We ran DFT-LDA on layered hexagonal (held flat) GaN with Mg on 25% of the cation sites and Nb on 12.5% of the cation sites (stress-free, one quasi-random Ga30Mg12Nb6N48 cell) (remark: not checked against measurements) and found that its lattice constant a is 3.393 Å and its lattice constant c is 4.478 Å.
When a Zn atom (neighbours O at 1.90, 2.04 and 2.12 Å; H at 1.66 Å; nearest metal Ga at 2.79 Å; 1.66 Å from the defect) at an O vacancy holding one H (charge +1; as H on metal; the missing O was bonded to 1 In and 3 Zn; nearest metals Zn at 1.9 Å, Zn at 1.9 Å, Zn at 2.3 Å, In at 2.4 Å and Ga at 3.6 Å) in amorphous InGaZnO4 cooled from the melt at 270 K/ps is calculated with LAK ΔSCF on r²SCAN geometries (remark: not checked against measurements; a learned potential made the glass; without the cell's charged background, about 0.2 eV higher per unit of positive charge), the core-level Zn 2p binding-energy shift (relative to its element's mean in the defect-free film) is 0.88 eV.
When an Al interstitial defect in WO3 (P21/c, No. 14) is calculated with r²SCAN with HSE06 band edges (remark: a lower state may be missing; a further charge may be stable), the highest stable charge is 3 e and the lowest stable charge is 0.00 e.
When an O atom (bonded to 2 In and 2 Zn; 3.13 Å from the defect) at an O vacancy (charge 0; the missing O was bonded to 1 In, 1 Ga and 1 Zn; nearest metals Ga at 1.6 Å, Zn at 1.7 Å, In at 2.3 Å, In at 3.0 Å and Zn at 3.1 Å) in amorphous phase of In-Ga-Zn-O with 4:2:3 cation stoichiometry is calculated with LAK on r²SCAN geometries (remark: such values missed their lab check; a learned potential made the glass), the quadrupole coupling C_Q of ¹⁷O is -2.70 MHz.
We ran DFT-LDA on a 5-layer stack of WSe2 in AbA BaB CbC BcB CbC stacking (sites lettered from the bottom, anions in capitals) (remark: not checked against measurements) and found that its valence band maximum relative to the vacuum above is -5.040 eV and its conduction band minimum relative to the vacuum above is -4.103 eV.
When MeNCH2 adsorbed on hydroxylated α-Al2O3(0001), with 15.3 bridging OH per nm² (coverage 0.73 per nm², intact) is calculated with r²SCAN+rVV10, the shortest hydrogen bond (O-H···N, from the surface's H to the acceptor) is 2.01 Å, the largest change in C-N bond length on adsorption is 0.003 Å and the largest change in C-H bond length on adsorption is -0.002 Å.
When the band of the rock of NH2 bonded to Si (9 modes per cell) on NH2/NH-terminated β-Si3N4(0001) (6.0 NH2 nm⁻², 6.0 NH nm⁻²) (1.5 nm² cell) is calculated with DFT (PBEsol) (remark: not checked against measurements), the infrared intensity (per cell, field normal to the surface) is 0.0 km/mol.
When an O atom (bonded to 1 In, 1 Ga and 2 Zn; 3.01 Å from the defect) at an O vacancy holding one H (charge -1; as H on metal; the missing O was bonded to 2 In and 2 Zn; nearest metals In at 1.3 Å, In at 1.7 Å, In at 2.8 Å, Zn at 3.8 Å and Ga at 3.8 Å) in amorphous phase of In-Ga-Zn-O with 3:1:2 cation stoichiometry is calculated with r2SCAN meta-GGA (remark: such values missed their lab check; a learned potential made the glass; metals trap two of the electrons, and in HSE06 such forms are almost never as stable as charge +1), the quadrupole coupling C_Q of ¹⁷O is -2.72 MHz and the field-gradient asymmetry η is 0.45.
We ran ωB97M-V//ωB97X-D3(BJ) on gaseous Al(SH) (name: (sulfanyl)aluminium) (remark: not checked against measurements) and found that its vertical ionization energy is 8.58 eV, its adiabatic ionization energy is 8.56 eV and its vertical electron affinity is 0.07 eV.
When substitutional B on the N site in AlN (charge -2, no free-carrier scattering, averaged over directions) is calculated with r²SCAN + T-matrix and Boltzmann transport (remark: this method missed its lab check on dopants that give free carriers; the defect's scattering is probably a little low; the change in the bonds probably reaches beyond the atoms calculated), the threshold defect concentration (lowering the lattice thermal conductivity at 300 K by 10%) is 8.6e+18 cm⁻³ and the threshold defect concentration (lowering the lattice thermal conductivity at 300 K by 50%) is 1.3e+20 cm⁻³.
When substitutional F on the P site in InP (neutral, F relaxed off the site, like an interstitial beside a vacancy, 1e20 defects/cm³) is calculated with HSE06 (partly with r²SCAN force constants) + T-matrix and Boltzmann transport (remark: the same calculation in r2SCAN missed its lab check; rough, as an atom is too loosely held to be harmonic), the lattice thermal conductivity at 200 K is 22.7 W/(m K), the lattice thermal conductivity at 400 K is 13.8 W/(m K) and the lattice thermal conductivity at 600 K is 10.2 W/(m K).
We ran r²SCAN+rVV10//rev-vdW-DF2 on the surface reaction Al(CH3CH(CH2)CH3)3I(ads) → Al(CH3CH(CH2)CH3)2I(ads) + CH3CH(CH2)CH3(ads) on Al3Sc(111) with mixed Al/Sc termination (remark: this method puts whole depositions too far uphill; an adsorbate has partly split) and found that its reaction energy (each species adsorbed separately) is -0.71 eV.
When the gas-phase dissociative ionization e⁻ + SeH(OEt) → SeH + OEt⁺ (rearranged) + 2 e⁻ is calculated with ωB97M-V//ωB97X-D3(BJ) (remark: not checked against measurements), the thermochemical threshold energy at 0 K is 8.34 eV.
When an O atom (in CH3O3S; bonded to S; accepting an H bond from O) of the adsorbed product of the step OH* + MeSO3H → O3SMe* + H2O on hydroxylated (0001) surface of hexagonal La2O3 with 10.0 OH groups per nm² (coverage 0.83 per nm²) is calculated with r²SCAN on r²SCAN+rVV10 geometries (remark: one of several forms of this termination; the surface is metastable, as it has a lower form; the product may have lower forms), the Bader charge of O (ground state) is -1.36 e.
When F on O's site in amorphous In-Ga-Zn oxide (In:Ga:Zn = 1:3:6) (at an O site originally bonded to Ga at 1.82 Å, Ga at 1.83 Å, Zn at 1.98 Å) is calculated with DD-PBE0 (remark: a learned potential made the glass; not checked against measurements; one site in one model; the ion has left its site, so it's more like an interstitial near a neutral vacancy), the transition level below conduction band (+1/-1) is 0.26 eV.
We ran r2SCAN meta-GGA on an O atom (bonded to 3 In and 1 Ga; 2.71 Å from the defect) at an O vacancy holding two H (charge +2; as one H on metal and a hydroxyl; the missing O was bonded to 2 In, 1 Ga and 1 Zn; nearest metals In at 1.6 Å, Ga at 2.4 Å, In at 2.5 Å, Zn at 2.8 Å and In at 3.7 Å) in amorphous phase of In-Ga-Zn-O with 4:1:1 cation stoichiometry (remark: such values missed their lab check; a learned potential made the glass) and found that its quadrupole coupling C_Q of ¹⁷O is 2.53 MHz and its field-gradient asymmetry η is 0.82.
When V_O at the 180° (010) domain wall in orthorhombic Pca2_1 Hf0.5Zr0.5O2 (with the tetragonal pattern reversed and the polar layers in register, which is locally Pbca, cations ordered in planes that alternate along c, at +1% biaxial strain across the polar axis, charge 0, defect at (0.25, 0.75, 0.25) of the non-polar parent's cell, 3-fold O site, one defect per 53 Å² of wall) is calculated with HSE06 on r²SCAN+rVV10 geometries (remark: not checked against measurements), the binding energy to the wall (positive if they attract) is 0.008 eV and the size of its energy difference between the two domains is 0.000 eV.
We ran B2GP-PLYP-D3(BJ)//ωB97X-D3(BJ) on gaseous Cu(OMe)2⁺ (triplet, cation of: dimethoxocopper) (remark: the singlet is spin-contaminated, so the true gap is probably about twice this; a ground state's spin is unsure) and found that its electronic energy of the singlet relative to the triplet is 0.02 eV.
We ran transition-state theory with Eckart tunneling on r²SCAN-D4//ωB97X-D3(BJ) on the gas-phase ligand-exchange reaction WOCl4 + AlH(CH3)2 → WH(O)Cl3 + Al(CH3)2Cl (remark: not checked against measurements; in ωB97M-V at 300 °C it's limited by collisions, so only an upper bound; one step's saddle wasn't found in DFT; overstated, as the saddle lies below the reactants) and found that its log10 of the rate constant in cm³ molecule⁻¹ s⁻¹ (100 °C, high-pressure limit) is -9.5, its log10 of the rate constant in cm³ molecule⁻¹ s⁻¹ (200 °C, high-pressure limit) is -9.5, its log10 of the rate constant in cm³ molecule⁻¹ s⁻¹ (300 °C, high-pressure limit) is -9.4 and its log10 of the rate constant in cm³ molecule⁻¹ s⁻¹ (400 °C, high-pressure limit) is -9.4.
We ran r²SCAN+rVV10 on rutile TiO2 ((100) film strained 25% of the way to the lattice of MoO2, space group Pnnm) (remark: not checked against measurements) and found that its strain energy relative to the stress-free cell is 9.7 meV per formula unit, its mean in-plane stress (positive if tensile) is -2.1 GPa, its strain imposed on the film's plane through the basal lattice constant (positive if tensile) is 1.44 % and its strain imposed on the film's plane through lattice constant c (positive if tensile) is -1.44 %.
We ran rev-vdW-DF2 on C2H4(a) → CH2CH(a) + H(a) on the Si-terminated (111) face of NiSi2 (remark: this method missed its lab check) and found that its activation barrier from the adsorbed reactant is 1.38 eV and its energy of the transition state relative to the gas-phase reactant is 0.25 eV.
We ran BEEF-vdW on rescaled rev-vdW-DF2 geometries on Si-terminated tetragonal WSi2(112) with one W atom 3.1 Å below the surface replaced by C (C relaxes off the site) (remark: the same calculation in rev-vdW-DF2 missed its lab check on pure metals; a host atom moved far off its site; metastable, as a structure with a displaced host atom lies lower) and found that its substitution energy (C taken from gaseous CH4 minus 2 H2, W returned to solid W) is 5.55 eV.
When the gas-phase reaction Si(CH2Ph)F3 → SiF3 + CH2Ph is calculated with a collision-limit estimate on ωB97M(2)//PBE0-D3(BJ) (remark: not checked against measurements), the log10 of an upper bound on the high-pressure rate constant in s⁻¹ (200 °C) is -21.5, the log10 of an upper bound on the high-pressure rate constant in s⁻¹ (300 °C) is -14.3 and the log10 of an upper bound on the high-pressure rate constant in s⁻¹ (400 °C) is -9.3.
When the reaction SiCl3F* → SiCl2F* + Cl* on Ru/Si-terminated CsCl-type RuSi(110) is calculated with rev-vdW-DF2 (remark: not checked against measurements), the reaction energy (each species adsorbed separately) is -1.00 eV.
We ran HSE06 on r²SCAN geometries on an In atom (bonded to 7 O; 2.77 Å from the defect) at interstitial H (charge +1; as a hydroxyl; nearest metals In at 2.4 Å, In at 2.8 Å, Zn at 2.8 Å, In at 2.8 Å and In at 2.9 Å) in amorphous phase of In-Ga-Zn-O with 3:1:1 cation stoichiometry (remark: such values missed their lab check, which had only other elements; a learned potential made the glass) and found that its quadrupole coupling C_Q of ¹¹⁵In is -219 MHz.
We ran rev-vdW-DF2 on subsurface interstitial H under the Al-terminated RuAl(100) surface (the most weakly bound atom of an adsorbed layer of 9.8 H atoms/nm² (7 per cell), with the others left on the surface, most stable site 2.15 to 4.3 Å deep) and found that its vibrational frequency of H in the fixed host (lowest of three modes) is 1019 cm⁻¹, its vibrational frequency of H in the fixed host (middle of three modes) is 1055 cm⁻¹ and its vibrational frequency of H in the fixed host (highest of three modes) is 1734 cm⁻¹.
We ran r²SCAN+rVV10 on Ta_4 cluster on α-cristobalite SiO2(101) with 4.9 single silanols per nm² (lowest heaped or upright form) and found that its shortest Ta-Ta distance within the cluster is 2.51 Å, its shortest distance to a surface O atom is 2.12 Å, its net Bader charge on the cluster is 1.24 e, its net Hirshfeld spin moment on the cluster is 0.0 μB and its adhesion energy against the free cluster frozen in this shape (positive if bound) is 2.59 eV.
When the deprotonation of [Fe(C3H4N2)(H2O)5]²⁺ in water to give [Fe(C3H4N2)(OH)(H2O)4]⁺ and H⁺ (ligand, in any protonation state: pyrazole) is calculated with ωB97M-V/SMD//B3LYP-D4 with 12 explicit outer waters (remark: this method missed its lab check; the method's mean absolute error on like measurements is 1.6 log units), the pKa at 25 °C is 6.3 and the standard Gibbs energy of reaction at 25 °C is 36.1 kJ/mol.
When Sn-decorated Σ7 (21-30)[0001] STGB of HCP Ru (substituting for Ru, 1.64 solute atoms per nm²) is calculated with r²SCAN + Landauer transport (remark: this method missed its lab check on pure metals' clean boundaries; may not be converged), the specific resistance added to the clean boundary's is 0.173 fΩ m², the specific resistance is 0.749 fΩ m², the mean electron reflection probability is 52.3 % and the Landauer conductance per area is 0.6992 ×10¹⁵ S/m².
When Zn adatom on free-standing 1H-WS2 monolayer with a W monovacancy is calculated with HSE06+rVV10 on r²SCAN+rVV10 geometries (remark: the same calculation in r2SCAN+rVV10 missed its lab check), the binding energy (at its deepest site, against the free atom, positive if bound) is 3.77 eV and the energy relative to an adatom on the pristine sheet (at its deepest site) is -3.57 eV.
We ran RPBE//rev-vdW-DF2 on *CH2NCHC(CH2)O + *O → *CH2C(O)CHNCH + *OH on Cu(111) and found that its activation barrier from the separately adsorbed reactants is 1.12 eV.
We ran harmonic transition-state theory on r²SCAN+rVV10//rev-vdW-DF2 on SiCl(CH3)3(a) → Si(CH3)3(a) + Cl(a) on the Ni(111) facet (remark: the same calculation in rev-vdW-DF2 missed its lab check on barriers) and found that its log10 of the forward rate constant in s⁻¹ (200 °C) is 4.6, its log10 of the forward rate constant in s⁻¹ (300 °C) is 5.9, its log10 of the forward rate constant in s⁻¹ (400 °C) is 6.8, its log10 of the backward rate constant in s⁻¹ (300 °C, per site at unit coverages) is -1.8 and its log10 of the reaction probability per collision from the gas (300 °C) is -4.3.